{"formula": "Hg2Zn3SeTe4", "sg": "Imm2", "case": "(010) surface, 6.5 Å film", "xc": "PBE+D3", "calculated VBM–CBM gap [eV]": 1.12}
{"formula": "FeNiP₄(110)", "sg": "P2/m", "case": "t_film = 7.5 Å", "xc": "GGA-PBEsol", "remark": "doubtful", "nearest-neighbor distance averaged over all atoms [angstrom]": 2.161, "slab thickness between the outermost nuclei [angstrom]": 5.570, "smallest interatomic separation [angstrom]": 2.106}
{"formula": "MgCdZnO3", "sg": "P3m1", "case": "P substituting for O (next to 3 Cd and 1 Mg), 1 in 18", "xc": "AM05", "cell spin magnetic moment [μ_B]": 1.076, "maximum atom-resolved spin moment [μ_B]": 0.290}
{"formula": "Ca₂HgSn", "sg": "I4/mmm", "xc": "PET-MAD-S 1.6 (machine-learned potential)", "atomic volume [Å³ per atom]": 28.1}
{"formula": "tetragonal strontium magnesium tungstate(100)", "case": "t_film = 8.2 Å", "xc": "GGA-PBEsol", "ionization energy [eV]": 5.50}
{"formula": "HfTaTe₄", "sg": "P2/m", "xc": "r²SCAN+rVV10", "density of states N(E) averaged over approximately E_F ± 0.4 eV [states/eV per atom]": 0.449}
{"formula": "Ga3AsP2", "sg": "Cmc21", "xc": "GGA-PBEsol", "atomic volume [Å³ per atom]": 20.9}
{"formula": "CuAl(112̄0)", "sg": "R3̄m", "case": "t_film = 8.2 Å", "xc": "EAM (force field)", "surface formation energy [J/m2]": 1.43}